compound & space group & system & method & remark & result \\
\hline
Ga-Zn-O in the amorphous phase (Ga:Zn at. ratio 1:5) & - & O atom (neighbours Zn at 1.95 Å (which has 3 O), Zn at 1.97 Å (4 O), Zn at 2.02 Å (4 O), Zn at 2.02 Å (4 O); 2.99 Å from the defect) at an O vacancy (charge 0; the missing O was bonded to 2 Ga and 1 Zn; nearest metals Ga at 1.5 Å, Ga at 1.5 Å, Zn at 2.1 Å, Zn at 3.0 Å and Zn at 3.4 Å) & r2SCAN ΔSCF & not checked against measurements; a learned potential made the glass & O 1s chemical shift in binding energy, referenced to the average of all O sites in the defect-free film 0.13 eV \\
bare (110)-oriented Mo & - & band of the symmetric C-H stretch of CH2 bonded to C and three Mo (one mode per cell) at the reacting site after the step ZnEt2 → ZnEt* + Et*, lateral cell size 1.1 nm² & rev-vdW-DF2 & such values missed their lab check in r2SCAN+rVV10; the product may have lower forms & ν̃_harm 2573 cm⁻¹ \\
surface reaction CoH(PF₃)₄(ads) → CoH(PF₃)₃(ads) + PF₃(ads) on Co/Si-terminated CoSi(100) with preadsorbed Si at a coverage of 15.4 nm⁻² & - & simulation cell of 1.56 nm² in the surface plane & harmonic transition-state theory on optB88-vdW//rev-vdW-DF2 & the same calculation in rev-vdW-DF2 missed its lab check on clean surfaces' barriers; the layer is metastable; a lower path, on which other bonds change too, may exist & log10(k_1/s⁻¹), forward step, T = 200 °C -1.0; log10(k_1/s⁻¹), forward step, T = 300 °C 1.6; log10(k_1/s⁻¹), forward step, T = 400 °C 3.4; log10 of the backward rate constant in site⁻¹ s⁻¹ at 300 °C and unit coverages -4.0; log10 γ at 300 °C, γ = reaction probability per gas-surface collision -8.5 \\
borophosphosilicate glass with three B and two P to 14 Si (modelled as Si28B6P4O75) & - & reaction P=O + H2 → P(H)-OH of one molecule with one P=O bond, at one 1.45 Å bond picked as typical, with the attacked P bonded to O at 1.45, O at 1.57, O at 1.57 and O at 1.58 Å, and the double bond's O to 1 P & rev-vdW-DF2 on r2SCAN+rVV10 geometries & the same calculation in r2SCAN+rVV10 missed its lab check on reaction energies; the glass is a bond-switching model & energy of reaction from the separated gas molecule and glass, negative when energetically favored 0.65 eV \\
baddeleyite (O₂Zr) & - & zirconium-site rhodium, charge +2, spin 3/2, about C1 symmetry, nucleus: Zr with 7 O at 2.03 to 2.29 Å, 3.8 Å from the atom with the most spin & r2SCAN on HSE06 geometries & hardly checked against measurements for such a metal; a lower, rearranged state exists; the isotropic part is numerically unsure by about 3 MHz; the isotropic part lacks core polarization; in a test radical the isotropic part was over 25% off the all-electron value & ⁹¹Zr Fermi contact term A_iso 2.88 MHz \\
Si₂V & P6₂22 & site-exchange disorder, order parameter η = 0.76 (η = 1 ordered, η = 0 random), parallel initial spins, ions fixed at their sites, isotropic average over directions & PBEsol + Kubo-Greenwood & not checked against measurements; the host has few or slow carriers, so it may be off severalfold & single-spin-channel residual resistivity ρ_0 (spin parallel to the initial magnetisation) 410 μΩ·cm; spin-down residual resistivity (spin antiparallel to the initial moments) 410 μΩ·cm \\
clean InP(110) & - & O atom (bonded to Ru, and to P of the surface; one of 2 alike) of intact adsorbed RuO4, surface coverage 0.68 nm⁻² & r2SCAN ΔSCF on r2SCAN+rVV10 geometries & not checked against measurements; partly dissociated, with a bond stretched by over 18%; at best metastable, as a reacted form is lower & O 1s binding energy shift relative to O bonded to Ru in gas-phase RuO₄ -4.28 eV; ΔBE_initial(O 1s) vs. O bonded to Ru in RuO₄(g) -2.52 eV; final-state term of ΔBE(O 1s) vs. gas-phase RuO₄ (reference O bonded to Ru) -1.76 eV \\
amorphous InGaZnO4 of low density (5.53 g/cm³) & - & O atom (neighbours Ga at 1.83 Å (which has 4 O), In at 2.09 Å (5 O), In at 2.19 Å (5 O)), defect-free, quenched sample 5, 1 eV broadening, energy scale calibrated to ZnO's measured peak & r2SCAN with half a core hole & such values missed their lab check; a learned potential made the glass & leading-edge position of the O K-edge XAS at σ_abs = 0.25 Mb 531.64 eV; center of gravity of the O K-edge absorption from 528 to 548 eV 538.76 eV; photon energy of the 1st of 3 absorption maxima at the oxygen K edge 533.5 eV; energy position of oxygen K-edge XANES peak 2 of 3 537.8 eV; E_peak (O K-edge absorption, peak 3 of 3) 544.9 eV \\
tetragonal O₃SrTi & - & titanium-site rhodium, total spin moment of 3 μB in the +2 charge state and 2 μB in the +1 charge state & HISS & depends on the cell's size; may include a distortion of the host itself; such values missed their lab check & FWHM at 0 K of the luminescence from electron capture by a centre of charge +2 0.55 eV \\
amorphous SiO2 with 4.1 OH per nm² & - & reaction O-H* + O-GeBr3* → (O)2GeBr2* + HBr (later ligand exchange; following O-H* + GeBr4 → O-GeBr3* + HBr; the grafted Ge is bonded to one O of the surface), 1.45 nm² cell & HSE06-D3(BJ)//r2SCAN+rVV10 with a ωB97M-V cluster correction & r2SCAN+rVV10 missed its lab check on barriers; one patch of a glass that a learned potential made & barrier height ΔE‡ 1.43 eV; back-reaction barrier from the surface-bound products 0.68 eV \\
H transfer from adsorbed COH to the Mo/Si-terminated tetragonal MoSi₂(110) surface to give CO* and H* & - & - & r2SCAN+rVV10//rev-vdW-DF2 & the same calculation in rev-vdW-DF2 missed its lab check & activation barrier relative to the adsorbed reactant 1.06 eV \\
clean NiAl(110) surface & - & ordered monolayer of the thiol C11H25NS (R-SH → RS* + ½ H2, R = 11-aminoundecyl), surface density 4.33 molecules per nm², 1 in each cell & rev-vdW-DF2 & this kind of calculation missed its lab check; such changes were mostly too negative & work function shift relative to the uncoated surface -2.49 eV \\